DFT results

* BCuSSe [I2₁2₁2₁], valence-band holes: r²SCAN + SOC highest power factor over relaxation time (300 K) 25 ×10¹⁰ W/(m K² s), highest power factor over relaxation time (600 K) 51 ×10¹⁰ W/(m K² s), highest power factor over relaxation time (900 K) 62 ×10¹⁰ W/(m K² s)
* BiIrMgO₆ [P3̄1c]: r2SCAN meta-GGA rms displacement at 298 K (Bi, c) 0.097 Å, rms displacement at 298 K (Bi, perpendicular to c) 0.062 Å, rms displacement at 298 K (Mg, c) 0.085 Å, rms displacement at 298 K (Mg, perpendicular to c) 0.083 Å, rms displacement at 298 K (Ir, c) 0.064 Å, rms displacement at 298 K (Ir, perpendicular to c) 0.054 Å
* Cu₂S₃Si [Cmc2₁], conduction electrons: r²SCAN + SOC Seebeck coefficient at 600 K (doping 1e+18 per cm³) -646 μV/K, Seebeck coefficient at 600 K (doping 1e+19 per cm³) -448 μV/K, Seebeck coefficient at 600 K (doping 1e+20 per cm³) -256 μV/K, Seebeck coefficient at 600 K (doping 1e+21 per cm³) -98 μV/K
* O₆SrTeTi [P312]: r2SCAN meta-GGA strongest Raman line 696 cm-1, strongest Raman line percent of area 46, strongest Raman line efficiency 350 ×10⁻⁹ per cm per sr, total Raman efficiency 760 ×10⁻⁹ per cm per sr, mean electronic permittivity 3.74
* GaInSe₄Zn [I4̄], at 600 kelvin: r²SCAN+rVV10 lattice thermal conductivity (a) 3.0 W/(m K), lattice thermal conductivity (b) 3.0 W/(m K), lattice thermal conductivity (c) 2.9 W/(m K)
* hR24-tungsten triboride: r2SCAN meta-GGA rms displacement along one axis at 0 K (W) 0.024 Å, rms displacement along one axis at 0 K (B) 0.050 Å
* Be(H₂PO₂)₂ (beryllium hypophosphite) [P4₁2₁2], conduction electrons: r²SCAN + SOC Seebeck coefficient at 600 K (doping 1e+18 per cm³) -774 μV/K, Seebeck coefficient at 600 K (doping 1e+19 per cm³) -575 μV/K, Seebeck coefficient at 600 K (doping 1e+20 per cm³) -378 μV/K, Seebeck coefficient at 600 K (doping 1e+21 per cm³) -184 μV/K
* MnO₇TeV₂ [P1̄], at 300 kelvin: r²SCAN+U lattice thermal conductivity 4.9 W/(m K), isotopically pure lattice thermal conductivity 4.9 W/(m K), lattice thermal conductivity in 100 nm grains 3.0 W/(m K), lattice thermal diffusivity 2.1 mm²/s, isochoric heat capacity 2.37 MJ/(m³ K), heat capacity weighted anharmonic linewidth percent of frequency 1.9
* matlockite-type barium hydride bromide, conduction electrons: HSE06 + SOC Seebeck coefficient at 300 K (doping 1e+18 per cm³) -410 μV/K, Seebeck coefficient at 300 K (doping 1e+19 per cm³) -219 μV/K, Seebeck coefficient at 300 K (doping 1e+20 per cm³) -71 μV/K
* ZrS₂ (zirconium disulfide) [R3̄m]: r²SCAN + SOC (remark: The undoped crystal's own electrons and holes change the coefficient by 10 μV/K or more up to 10¹⁸ per cm³ at 900 K, and the second set's often at heavier doping and lower temperature too. Those values hang on the gap, and on giving electrons and holes the same relaxation time. r2SCAN usually makes a gap too narrow. HSE06 gives these bands a gap of 1.58 eV) undoped carriers of each sign (600 K) 4.7e+15 per cm³, undoped carriers of each sign (900 K) 2.9e+17 per cm³
* RbLi(NH2)2 [Pnma]: r²SCAN+rVV10 mean phonon frequency (Rb) 79 cm-1, mean phonon frequency (Li) 406 cm-1, mean phonon frequency (N) 400 cm-1, mean phonon frequency (H) 1567 cm-1
* ClH₂O₂Tm [Pnma]: r²SCAN+rVV10 highest phonon frequency 3708 cm-1, highest longitudinal phonon frequency at gamma 3708 cm-1, mean phonon frequency 749 cm-1, Debye temperature of the mean phonon frequency 1437 K, widest phonon gap 2767 cm-1, zero point energy 139.3 meV/atom